Calculated properties

## gaseous HfF3Cl, name: chlorotrifluorohafnium
ωB97M-V//ωB97X-D3(BJ) results
Hf 5d contribution to the orbital occupied by the extra electron at the optimized anion geometry: 52 %
Hf 6s contribution to the orbital occupied by the extra electron at the optimized anion geometry: 37 %
share of the attached electron's orbital in the relaxed anion not accounted for by the isolated atoms' occupied shells: 6 %
√⟨r²⟩ of the excess-electron orbital at the anion's equilibrium structure: 1.8 angstrom

## gaseous Hf(iPr)Cl3, name: trichloro(isopropyl)hafnium
ωB97M-V//ωB97X-D3(BJ) results
Hf 5d contribution to the orbital occupied by the extra electron at the optimized anion geometry: 66 %
Hf 6s contribution to the orbital occupied by the extra electron at the optimized anion geometry: 18 %
Cl 3p contribution to the orbital occupied by the extra electron at the optimized anion geometry: 7 %
share of the attached electron's orbital in the relaxed anion not accounted for by the isolated atoms' occupied shells: 8 %
√⟨r²⟩ of the excess-electron orbital at the anion's equilibrium structure: 1.8 angstrom

## gaseous HfCl2(OMe)2, name: dichlorodimethoxohafnium
ωB97M-V//ωB97X-D3(BJ) results
Hf 5d contribution to the orbital occupied by the extra electron at the optimized anion geometry: 58 %
Hf 6s contribution to the orbital occupied by the extra electron at the optimized anion geometry: 31 %
share of the attached electron's orbital in the relaxed anion not accounted for by the isolated atoms' occupied shells: 6 %
√⟨r²⟩ of the excess-electron orbital at the anion's equilibrium structure: 1.8 angstrom

## gaseous Hf(CF3)(OMe)3, name: trimethoxo(trifluoromethyl)hafnium
ωB97M-V//ωB97X-D3(BJ) results
remark: the ion is at best metastable
Hf 5d contribution to the orbital occupied by the extra electron at the optimized anion geometry: 59 %
Hf 6s contribution to the orbital occupied by the extra electron at the optimized anion geometry: 29 %
share of the attached electron's orbital in the relaxed anion not accounted for by the isolated atoms' occupied shells: 5 %
√⟨r²⟩ of the excess-electron orbital at the anion's equilibrium structure: 1.9 angstrom